Simulation summary

[DFT-LDA] HfSiC2 (space group R3m), (11-20) surface plane, film thickness 8.3 Å (remark: doubtful: it includes the strain energy of another functional's geometry): surface energy σ = 1.82 J/m²